{"formula": "scandium germanide (Sc₂Ge)", "sg": "P3̄m1, No. 164", "xc": "DFT-LDA", "remark": "without LO-TO splitting", "highest zone-center phonon [cm-1]": 239}
{"formula": "chromium palladium platinum nitride (Cr₆PdPtN₂)", "sg": "Fm3̄m, No. 225", "case": "shear strain of +6.75% between the [001] and [110] directions", "xc": "PBEsol+DMFT", "calculated band gap [eV]": 0.0}
{"formula": "silver cadmium bismuth oxide (Ag₃Cd₂BiO₆)", "sg": "C2/m, No. 12", "xc": "DFT (PBEsol)", "elastic Debye temperature [K]": 227.3}
{"formula": "NbNi4", "sg": "I4/m", "xc": "HSE06 hybrid DFT", "lowest optical phonon at the zone centre (negative if imaginary) [cm⁻¹]": 175.9}
{"formula": "Sr₂CaBN₃", "sg": "P4/mmm, No. 123", "xc": "DFT (PBEsol)", "remark": "doubtful", "mean electronic relative permittivity": 5.924, "long-wavelength refractive index (mean over directions)": 2.434}
{"formula": "copper gold iodide (CuAuI₂)", "sg": "P4̄m2, No. 115", "xc": "DFT (PBEsol)", "volume [Å³/atom]": 29}
{"formula": "BGa3Al4N8", "sg": "P3m1", "xc": "DFT (PBEsol)", "elastic constant C13 [GPa]": 107.6, "elastic constant C33 [GPa]": 421.6, "elastic constant C44 [GPa]": 95.10, "Poisson's ratio (Hill average)": 0.344, "Vickers hardness (empirical estimate) [GPa]": 10.82, "longitudinal speed of sound in a polycrystal [km/s]": 8.226}
{"formula": "indium gallium phosphide (InGa₂P₃)", "sg": "I4̄m2, No. 119", "case": "under 2 GPa", "xc": "GFN1-xTB (tight binding)", "lowest optical phonon at the zone centre (negative if imaginary) [cm⁻¹]": 64.06}
{"formula": "ilmenite-type ZnGeO3", "sg": "R-3", "case": "+1.2% biaxial strain in the (0001) plane", "xc": "r2SCAN meta-GGA", "energy relative to the unstrained cell [meV/atom]": 4.129, "mean in-plane stress, positive in tension [GPa]": 5.515}
{"formula": "CdSiN₂", "sg": "I4̄2d, No. 122", "xc": "TPSS", "formation energy [eV/atom]": -0.6}
{"formula": "scandium gallium aluminum nitride (Sc₂GaAlN₄)", "sg": "P4/mmm, No. 123", "xc": "M08-HX", "calculated smallest direct gap [eV]": 4.777}
{"formula": "intermetallic LiMoOsAl", "sg": "F4̄3m, No. 216", "xc": "MS0", "volume [Å³/atom]": 14}
{"formula": "rubidium calcium magnesium antimonide (Rb₂CaMgSb₂)", "sg": "P4̄m2, No. 115", "xc": "r2SCAN meta-GGA", "formation energy [eV/atom]": -0.9}
{"formula": "NiHgF6", "sg": "R-3", "xc": "r2SCAN meta-GGA", "static dielectric constant": 8}
{"formula": "Hg2I4BrCl", "sg": "P1", "xc": "DFT-LDA", "remark": "doubtful: it includes the strain energy of another functional's geometry", "formation energy [eV/atom]": -0.6}
{"formula": "MgZn₂S₂Se", "sg": "I4̄m2, No. 119", "xc": "PET-OMAD-S+D3(BJ) (machine-learned potential)", "elastic constant C44 [GPa]": 33.36, "Poisson's ratio (Hill average)": 0.340, "longitudinal speed of sound in a polycrystal [km/s]": 5.062, "transverse speed of sound in a polycrystal [km/s]": 2.492, "elastic Debye temperature [K]": 303.4}